Simulation summary

Crystal & Symmetry & Case & Theory & Remark & Surface energy σ [J m-2] \\
\hline
Fe3CoGa & R-3m, rhombohedral & (11-20) surface plane & r2SCAN & - & 2.1 \\
YSc2Mg2 & Cmcm, orthorhombic & (010) surface plane & r2SCAN & - & 0.9 \\
Zn3Se2S & Cc, monoclinic & (101) surface plane & r²SCAN+rVV10 & - & 0.6 \\
BaNb2O6 & C222_1, orthorhombic & (001) surface plane & r2SCAN & - & 1.0 \\
LaPO4 & P2_1/c, monoclinic & (001) surface plane & r2SCAN & - & 0.7 \\
La5AuTe4 & I4/m & (100) surface & r²SCAN+rVV10 & - & 0.8 \\
SrMgO2 & Pnma, orthorhombic & (101) surface plane & r2SCAN & - & 1.1 \\
NbNi2Ir & Cmcm, orthorhombic & (110) surface plane, no spin & r2SCAN & - & 2.5 \\
Pd4SnSb & Pnma & (111) surface & r2SCAN & perhaps lowered by a distortion & 0.9 \\
TaGe & P213 & (201) surface & PBEsol & - & 2.2 \\
Mn3Ni5 & Cmmm, orthorhombic & (010) surface plane & r2SCAN & - & 2.3 \\
MgSeO4 & Cmcm, orthorhombic & (111) surface plane & r2SCAN & - & 0.6 \\
RbNbN2 & Pbca, orthorhombic & (011) surface plane & r2SCAN & may be polar & 1.4 \\
Li4Ca3Si2N6 & C2/m, monoclinic & (111) surface plane & r2SCAN & - & 1.2 \\
Cd2Ge2SbAs3 & C2, monoclinic & (11-1) surface plane & r²SCAN+rVV10 & - & 0.7 \\
V5GeSi2 & I4/mcm, tetragonal & (103) surface plane & r2SCAN & - & 2.6 \\